MoSi2-type PdZr2 in I4/mmm by r2SCAN meta-GGA → reflectance (450 nm) 60 %, reflectance (550 nm) 61 %, reflectance (633 nm) 63 %, reflectance (650 nm) 64 %
CaO4Zn3 in Amm2 by r2SCAN meta-GGA → density 4.99 g/cm³
PdSr2 in C2/m by r2SCAN+rVV10 → energy of formation -0.4 eV/atom
BaGaIn2Sn in Imm2 by r2SCAN meta-GGA → interband ε2 (3 eV) 16, interband ε2 (5 eV) 4.6
As4GeHg2Sn in I-4 by r2SCAN+rVV10 (remark: metallic, and in good metals electrons carry most of the heat) → bulk over shear modulus 2.21, longitudinal sound speed 3.74 km/s, transverse sound speed 1.99 km/s, mean sound speed 2.22 km/s, Debye temperature 222 K, minimum lattice thermal conductivity 0.48 W/(m K)
Ba2FeS3 in Pnma by r2SCAN+rVV10 → nearest neighbours (Fe–S) 2.33 Å, nearest neighbours (Ba–S) 3.08 Å
cadmium pyrotantalate (Cd2Ta2O7) in Fd-3m by r2SCAN meta-GGA → elastic constant (C11) 290 GPa, elastic constant (C12) 117 GPa, elastic constant (C44) 99.2 GPa
In3Sr8 in P-1 by r2SCAN meta-GGA → net moment 0.0 μB/atom
AgMnSe2 in P3m1 by r2SCAN meta-GGA → energy of formation -0.5 eV/atom
Ba2BiO6Pa in Fm-3m by r2SCAN meta-GGA → energy above hull 64 meV/atom, cohesive energy 5.89 eV/atom, density 7.52 g/cm³, formation energy with spin-orbit coupling -2.869 eV/atom
BiO8TlW2 in C2/c by r2SCAN meta-GGA → mean electron mass 1.10 m_e
CuNb3Pd in I4mm by r2SCAN meta-GGA → states at the Fermi level 0.62 per eV per atom
Mg3SrZn2 in C2/m by r2SCAN meta-GGA → width of hyperbolic range 0.00 eV, mean interband ε2 from 800 to 2500 nm 41
Al2MgY in P4/mmm by r2SCAN meta-GGA → electrons per atom (filled shells, Y 4d) 2.7, band centre from the Fermi level (filled shells, Y 4d) -1.83 eV, electrons per atom (filled shells, Al 3p) 2.4, band centre from the Fermi level (filled shells, Al 3p) -2.34 eV
La3MnGaS7 in P63 by r2SCAN shifted to the HSE06 gap → refractive index at long wavelengths 2.48, electronic permittivity 6.14, refractive index at 589 nm 2.61, birefringence at long wavelengths 0.001, birefringence at 589 nm 0.007, Abbe number 13
Ge2HfSb2Ti in P4mm by r2SCAN meta-GGA → quadrupole coupling size (Ti) 11.0 MHz, highest NQR line (Ti) 2.36 MHz, field gradient Vzz (Ge) -15.0 ×10²¹ V/m², field gradient's asymmetry (Ge) 0.04, quadrupole coupling size (Ge) 70.9 MHz, highest NQR line (Ge) 11.8 MHz
BiCa2LaO6 in P21/c by r2SCAN meta-GGA → electron density of states mass 0.89 m_e, effective density of conduction states at 300 K 2.1e+19 per cm³, distance to the next conduction band 0.27 eV, hole mass 2.7 m_e, hole density of states mass 3.0 m_e, effective density of valence states at 300 K 1.3e+20 per cm³
Ag2Zn2F7 in P-1 by r2SCAN meta-GGA → volume 14 Å³/atom
F6IrZn in R-3 by r2SCAN meta-GGA → net moment 0.1 μB/atom
CrTi5(PO4)6 in P1 by r2SCAN+U → mean Bader basin volume (Cr) 7.6 Å³, mean Bader basin volume (Ti) 8.7 Å³, mean Bader basin volume (P) 2.8 Å³, mean Bader basin volume (O) 15.3 Å³
O8P2Ta in Pnma by r2SCAN meta-GGA → calculated least direct gap 0.43 eV, calculated band gap with spin-orbit coupling 0.43 eV
AgBiBr6Fr2 in Fm-3m by r2SCAN+rVV10 → electron density of states mass 0.75 m_e, effective density of conduction states at 300 K 1.6e+19 per cm³, distance to the next conduction band 2.05 eV, hole mass 0.42 m_e, hole density of states mass 1.1 m_e, effective density of valence states at 300 K 2.9e+19 per cm³
K2MnF6 in Fm-3m by r2SCAN+U → mean electron mass 5.40 m_e
D019 Co3Mo in P63/mmc by r2SCAN meta-GGA → elastic constant (C11) 410 GPa, elastic constant (C12) 174 GPa, elastic constant (C13) 118 GPa, elastic constant (C33) 435 GPa, elastic constant (C44) 106 GPa